Computed values

| formula | symmetry | system | functional | remark | result |
|---|---|---|---|---|---|
| bare Co(0001) | - | surface Co atom (bonded to 9 Co, and to C and O of the adsorbate; 0.1 Å above the adsorbate-free surface's top heavy atom) beside the adsorbed product of the step OMe* → H2C=O* + H* (earlier: OMe is adsorbed alone), coverage 1.19 per nm² | r2SCAN ΔSCF on r2SCAN+rVV10 geometries | the product may have lower forms; about the mean of a spin-split line | core-level Co 2p3/2 binding-energy shift (relative to the substrate's own line) 0.00 eV; initial-state part of the Co 2p3/2 shift (relative to the substrate's own line) -0.14 eV; final-state (screening) part of the Co 2p3/2 shift (relative to the substrate's own line) 0.14 eV |
| ScF3(100) at its sixfold site | - | ligand transfer F* + BCl3 → Cl* + BFCl2, which hands Cl to a top Sc atom (originally bonded to 6 F), 1.62 nm² cell | transition-state theory on r2SCAN+rVV10 | this method missed its lab check on barriers; the products lie above the transition state | log10 of the rate constant of crossing the barrier in s⁻¹ (from the adsorbed state, 150 °C) 9.9; log10 of the rate constant of crossing the barrier in s⁻¹ (from the adsorbed state, 250 °C) 10.5; log10 of the rate constant of crossing the barrier in s⁻¹ (from the adsorbed state, 350 °C) 10.9 |
| bare AlN(10-10) | - | surface N atom (bonded to 3 Al, and to Si of the adsorbate; 0.1 Å above the adsorbate-free surface's top heavy atom) beside reacted SiH3(NiPr2) (split into C6H16NSi (on Al and N) and H (on Al)), coverage 1.08 per nm² | r2SCAN on r2SCAN+rVV10 geometries | other products may be lower | Bader charge of N (ground state) -2.38 e; Bader charge of N (with the core hole, counting its charge) -1.78 e |
| 3C-gallium phosphide | - | Cd-O pair (CdGa–OP), charge -2, Cs symmetry, local vibrational mode: the only one | HSE06 at r2SCAN's lattice | - | harmonic wavenumber (64-site cell, one k-point) 639 cm-1 |
| RhH(PF3)4* → Rh(PF3)4* + H* on Rh(111) already carrying 7.6 × 10¹⁴ O adatoms/cm² | - | slab cell with a surface area of 1.57 nm² | harmonic transition-state theory on optB88-vdW//rev-vdW-DF2 | the same calculation in rev-vdW-DF2 missed its lab check on clean surfaces' barriers; the layer has a lower arrangement that the search missed; the search may have missed a lower arrangement of the layer; may be too fast, as any rise to the separated fragments isn't counted | log10 of the reaction probability per collision from the gas (300 °C, if the layer doesn't block it) -5.7 |
| 4H-silicon carbide | P63mc | Cl-P pair (ClC–PSi), 4H polytype, charge +1, Cs symmetry, local vibrational mode: the 3rd highest of 3, mostly of atoms other than the defect's P, in a phonon gap | DFT-r2SCAN | - | share of the mode's kinetic energy (on a C 1.81 Å from the defect's P, the highest in share of 3 such) 0.42; share of the mode's kinetic energy (on a C 1.81 Å from the defect's P, the 2nd highest in share of 3 such) 0.14; share of the mode's kinetic energy (on a Si 2.46 Å from the defect's P) 0.11; share of the mode's kinetic energy (on a C 1.81 Å from the defect's P, the 3rd highest in share of 3 such) 0.05; share of the mode's kinetic energy (on a Si 2.47 Å from the defect's P, the higher in share of 2 such) 0.04; share of the mode's kinetic energy (on a Si 2.47 Å from the defect's P, the lower in share of 2 such) 0.02 |
| low quartz (silica) | - | Al-F pair (AlSi–FO), lowest-energy configuration for each charge state | DFT-HSE06 | the pair may not be bound; energies and stresses disagree on it; not checked against measurements | relaxation volume (charge -2, Fermi level at the valence band top) 12.7 Å³; relaxation volume (charge -2, Fermi level at the conduction band bottom) -20.9 Å³ |
| CH3C overlayer on RuAl(110) with both Al and Ru exposed | - | slab cell with a surface area of 1.01 nm² | r2SCAN+rVV10//rev-vdW-DF2 | not checked against measurements; the slab's lower magnetic state isn't used | mean formation energy per adsorbate (1.0 per nm², against CH4(g) and H2(g)) 1.01 eV; mean formation energy per adsorbate (2.0 per nm², against CH4(g) and H2(g)) 1.00 eV; mean formation energy per adsorbate (3.9 per nm², against CH4(g) and H2(g)) 1.12 eV; mean formation energy per adsorbate (5.9 per nm², against CH4(g) and H2(g)) 1.32 eV; mean formation energy per adsorbate (6.9 per nm², against CH4(g) and H2(g)) 1.40 eV; mean formation energy per adsorbate (7.9 per nm², against CH4(g) and H2(g)) 1.47 eV |
| amorphous SiCN:H dielectric whose H atomic fraction is 21% (represented by Si46N32C26H28) | - | reaction Si-H + H2 → Si-H + H2 of one molecule with one Si-H bond, one 1.46-Å bond, selected as giving a low product energy, whose attacked Si carries 1 H, 2 N and 1 C and whose leaving H carries 1 Si | transition-state theory on r2SCAN+rVV10 | not checked against measurements; the glass is a bond-switching model; other bonds change too; no tunnelling or back reaction | log10 of the prefactor in s⁻¹ (including the zero-point term, 25 °C) 9.4; log10 of the prefactor in s⁻¹ (including the zero-point term, 400 °C) 9.2; log10 of the prefactor in s⁻¹ (including the zero-point term, 900 °C) 8.9 |
| titanium disilicide | Cmcm | Al substitutional on Ti (AlTi), Δμi ≤ 0 and vacancy E_f ≥ 0 as the only bounds on the rich limits, no limits from other compounds | RPBE on r2SCAN geometries | not checked against measurements | solution energy (Ti-rich, Al from bulk Al) 3.27 eV; solution energy (Si-rich, Al from bulk Al) 1.89 eV |
| gaseous CH3Cl | - | name: chloromethane | binary-encounter-Bethe (BEB) theory on G0W0 levels//ωB97X-D3(BJ) | not checked against measurements | electron-impact ionization rate coefficient (Maxwellian electrons, kT = 2 eV) 1.1e-16 m³/s; electron-impact ionization rate coefficient (Maxwellian electrons, kT = 3 eV) 1.1e-15 m³/s; electron-impact ionization rate coefficient (Maxwellian electrons, kT = 5 eV) 8.1e-15 m³/s; electron-impact ionization rate coefficient (Maxwellian electrons, kT = 10 eV) 4.5e-14 m³/s |
| zinc-blende aluminum phosphide | F-43m | Gd substitutional on Al (GdAl) | DFT-r2SCAN | - | distance from the Gd atom to its nearest neighbour, P (charge +1) 2.64 Å; displacement of the Gd atom from the lattice site (charge +1) 0.58 Å; distance from the Gd atom to its nearest neighbour, P (charge 0) 2.63 Å; displacement of the Gd atom from the lattice site (charge 0) 0.20 Å |
| a free-standing (0001) film of 7 cation layers cut from wurtzite (P63mc) AlN | - | 2×2 cell, with 3 × (OH⁻ added on the positive face and H⁺ added on the negative face), doped with 1 Lu for Al per 33 Å² cell, dopants in the outermost cation layer at the polarization's positive face | one-shot HSE06 on r2SCAN+rVV10 orbitals and geometries | not checked against measurements; includes a lasting rearrangement of the host; sensitive to the arrangement of H; the k-mesh can miss a band edge; 4f levels left out | ionisation energy (polarization's positive face) 5.55 eV; ionisation energy (polarization's negative face) 3.91 eV; electron affinity (polarization's positive face) 2.45 eV; electron affinity (polarization's negative face) 0.82 eV; calculated band gap (counting any surface states) 3.10 eV |
| amorphous In-Ga-Zn oxide (In:Ga:Zn = 2:1:2) | - | Ga atom (neighbours O at 1.84, 1.97, 1.99 and 2.19 Å; H at 1.56 Å; nearest metal Ga at 3.07 Å; 1.56 Å from the defect) at an O vacancy with one H 2.9 Å away (charge -1; as H on metal; the missing O was bonded to 2 Ga and 1 Zn; the metals nearest to the vacant site are In at 2.1 Å, In at 2.1 Å, Zn at 2.2 Å, Zn at 3.3 Å and Ga at 3.4 Å) | r2SCAN ΔSCF | not checked against measurements; a learned potential made the glass; it may ionize in a larger cell; metals trap two of the electrons, and in HSE06 such forms are almost never as stable as charge +1; includes a lasting rearrangement of the glass; without the cell's charged background, about 0.2 eV higher per unit of positive charge | core-level Ga 2p binding-energy shift (relative to its element's mean in the defect-free film) 0.02 eV |
| 2×1-reconstructed Si0.5Ge0.5(100) surface, one Cl per dimer atom | - | etch step Cl(g) → Cl (on its neighbour Si), with none of the surface's bonds parted (the first reaction of Cl• near the Si-Si back bond of (*Ge)(*GeCl)(*Si)SiCl), 1.22 nm² slab cell | r2SCAN+rVV10 | this method missed its lab check on barriers; another bond may react more easily; its electronic state is in doubt; one random arrangement of the alloy; semilocal DFT tends to lower or remove radicals' barriers; the etchant has already bound at the start; the saddle covers only part of the step; the saddle may be that of another motion | reverse barrier 0.04 eV |
| a free-standing (101) film of 5 cation layers cut from tetragonal (P42/nmc) Hf0.5Zr0.5O2 | - | indexed on a 3.6 × 3.6 × 5.2 Å cell, Hf and Zr in alternate planes, with 3 H2O taken up on each face per 45 Å² cell | LDA on r2SCAN+rVV10 geometries | not checked against measurements; it may have no barrier to the lower form; sensitive to the arrangement of H; only metastable | magnitude of the difference between its faces' vacuum levels 0.07 eV |
| ordered GeSe0.75S0.25 | P-1 | Rh substitutional on Ge (RhGe), ordered alloy, 2i site coordinated by 1 S and 2 Se, mean distance 2.53 Å | r2SCAN+rVV10 with HSE06 band edges | a lower state may be missing; such peaks were too low in GaN | emission peak if radiative (hole capture at charge -1) 0.44 eV |
| amorphous gallium zinc oxide with an atomic Ga:Zn ratio of 2:1 | - | O atom (bonded to 2 Ga and 1 Zn at 1.82 to 1.92 Å), melt-quench model no. 7, without defects | r2SCAN with semicore states | such values missed their lab check; a learned potential made the glass | quadrupole coupling C_Q of ¹⁷O 5.02 MHz |
| Hf0.5Zr0.5O2:Mg (Pca2₁, 6.25% cation-site substitution, 3.12% of O sites vacant for charge balance) | - | (111) thin film under -2% biaxial strain, one quasirandom Hf15Zr15Mg2O62 supercell | r2SCAN+rVV10 | - | effective coordination number of O 3.4; mean bond length of O 2.117 Å |
| amorphous gallium zinc oxide with an atomic Ga:Zn ratio of 1:5 | - | Zn atom (bonded to 4 O; 3.92 Å from the defect) at interstitial H (charge -1; as a hydroxyl; nearest metals Ga at 2.4 Å, Zn at 2.4 Å, Zn at 2.8 Å, Zn at 3.0 Å and Zn at 3.1 Å) | DFT-r2SCAN | not checked against measurements; a learned potential made the glass; metals trap two of the electrons, and in HSE06 such forms are almost never as stable as charge +1; includes a lasting rearrangement of the glass; without the cell's charged background, about 0.2 eV higher per unit of positive charge; with the core hole its sign may differ | initial-state Zn 1s binding-energy shift (relative to its element's mean in the defect-free film) 0.26 eV; initial-state Zn 1s binding-energy shift (relative to the same atom without the defect) -0.03 eV |
| molybdenum | Im-3m | randomly distributed substitutional Ir on Mo sites, 3.0 defects per 100 lattice sites | DFT-PBEsol | - | density of states at the Fermi level 0.69 states/(eV atom) |
| reaction Ru(CH2CHCHCH2)(PhEt)* → Ru(CH2CHCHCH)(PhEt)* + H* on Ru(10-15) precovered with 5.9 O per nm² | - | 1.69 nm² cell, PhEt: ethylbenzene | r2SCAN+rVV10//rev-vdW-DF2 | the same calculation in rev-vdW-DF2 missed its lab check on clean surfaces' barriers; the layer rearranges into a higher form than its reference, and a lower one may exist; the search may have missed a lower arrangement of the layer; it binds differently on the clean surface | energy of the transition state less that on the clean surface, both relative to the gas 1.47 eV |
| an O vacancy near the interface of HfO2/SiO2 on Si(110) | - | 1.9 Å into the amorphous SiO2 from interface 1, the upper (110) face of Si against SiO2, at a site bonded to 2 Si | HISS | one site in one model; shallow levels aren't counted; the defect moves or rebonds away from this site | stable charge with the Fermi level at the VBM of Si 2 e; stable charge with the Fermi level at the CBM of Si 0.00 e |
| hexagonal lanthanum oxide | - | C substitutional on La (CLa), M_tot = 1 μ_B at q = -4, M_tot = 0 μ_B at q = -5 | DFT-HSE06 | the same atoms are lower as another defect; an unsure charge correction; such values missed their lab check | relaxation energy (charge -4, from the geometry of charge -5) 1.04 eV; Huang Rhys factor (charge -4, from the geometry of charge -5) 49; effective phonon energy (charge -4, along the -4/-5 configuration coordinate) 17 meV; relaxation energy (charge -5, from the geometry of charge -4) 0.97 eV; Huang Rhys factor (charge -5, from the geometry of charge -4) 36; effective phonon energy (charge -5, along the -4/-5 configuration coordinate) 21 meV |
| the product complex of the gas-phase ligand exchange Ru(CH3)Cl3 + Al(CH3)3 → Ru(CH3)2Cl2 + Al(CH3)2Cl | - | singlet | PBE0-D3(BJ)//ωB97X-D3(BJ) | not checked against measurements; a ground state's spin is unsure | enthalpy at 298 K relative to the separated reactants -203.5 kJ/mol |
| rutile SnO2 | P42/mnm | vacancy on Sn's site, charge -4 | r2SCAN + T-matrix | not checked against measurements; the defect's scattering is probably a little low; a charged defect's resonance can depend on the cell's size; the change in the bonds probably reaches beyond the atoms calculated; a lower structure may have been missed; this charge state may not be the stable one | lowest resonant phonon-scattering frequency (sharp or broad, from the scattering phase shifts) 2.5 THz |
| amorphous In-Ga oxide (In:Ga = 1:5) | - | O atom (bonded to 1 In and 2 Ga; 3.03 Å from the defect) at an O vacancy (charge 0; the missing O was bonded to 1 In and 2 Ga; nearest metals Ga at 1.5 Å, Ga at 1.7 Å, In at 2.2 Å, Ga at 3.5 Å and Ga at 3.6 Å) | HSE06 on r2SCAN geometries | such values missed their lab check; a learned potential made the glass | quadrupole coupling C_Q of ¹⁷O 4.61 MHz |
| amorphous In-Ga oxide (In:Ga = 3:1) | - | O atom (bonded to 3 In and 1 Ga at 1.94 to 2.26 Å), defect-free, quenched sample 8 | r2SCAN with semicore states | such values missed their lab check; a learned potential made the glass | quadrupole coupling C_Q of ¹⁷O 1.88 MHz |
| an O vacancy near the interface of Al2O3 on cation-terminated In0.5Ga0.5As(001) | - | 5.8 Å into the amorphous Al2O3 from interface 1, the upper cation-terminated (001) face of In0.5Ga0.5As against Al2O3, total charge 0, reaction: the O vacancy + H2 → 2 H on its cations | RPBE | one path at one site in one model; the H2 is bound to the site; not checked against measurements | forward barrier 0.07 eV; reverse barrier 1.67 eV; reaction energy (final less initial state) -1.60 eV |
| amorphous indium zinc oxide with an atomic In:Zn ratio of 1:5 | - | Zn atom (bonded to 4 O; 2.57 Å from the defect) at interstitial H (charge -1; as a hydroxyl; nearest metals Zn at 2.4 Å, Zn at 2.4 Å, Zn at 2.5 Å, Zn at 2.6 Å and Zn at 2.6 Å) | DFT-r2SCAN | not checked against measurements; a learned potential made the glass; it may ionize in a larger cell; metals trap two of the electrons, and in HSE06 such forms are almost never as stable as charge +1; includes a lasting rearrangement of the glass; without the cell's charged background, about 0.2 eV higher per unit of positive charge; with the core hole its sign may differ | initial-state Zn 1s binding-energy shift (relative to its element's mean in the defect-free film) 0.33 eV; initial-state Zn 1s binding-energy shift (relative to the same atom without the defect) 0.28 eV |
| a bilayer of SnSSe (Se-Sn-S from the bottom) on SnS2 midway between AbC AcB and AbC BaC stacking | - | sites lettered from the bottom, anions in capitals, strained to a common lattice | rev-vdW-DF2 | not checked against measurements; sensitive to the choice of valence shells | energy relative to AbC AcB stacking 21.39 meV per unit cell; interlayer spacing between the facing atomic planes 3.123 Å |
| reaction Mo(NH3)Cp2* → Mo(NH2)Cp2* + H* on Mo/N-terminated β-Mo2N(001) | - | - | rev-vdW-DF2 | this method puts whole depositions too far uphill; an adsorbate's ring lies on the surface, and has nearly left its metal | reaction energy (each species adsorbed separately) -0.73 eV |